Simulation summary

low-density amorphous structure of InGaZnO4 at 4.75 grams per cubic centimetre, In atom (bonded to 5 O; 2.87 Å from the defect) at interstitial H (charge +1; as a hydroxyl; nearest metals Zn at 2.4 Å, Zn at 2.4 Å, Ga at 2.7 Å, In at 2.9 Å and Zn at 3.4 Å); HSE06 on r2SCAN geometries (remark: such values missed their lab check, which had only other elements; a learned potential made the glass; the sign means little, as η is near 1); ¹¹⁵In quadrupolar coupling constant C_Q 180 MHz